Computed values

compound; case; method; remark; average binding energy per atom of the supported cluster, free-atom reference (positive = bound) [eV]
Sn_5 cluster supported on a MoS2 monolayer; most stable structure located, not reacted with the substrate; rev-vdW-DF2; "the same calculation in r2SCAN+rVV10 missed its lab check; the program warned about an electronic state"; 2.65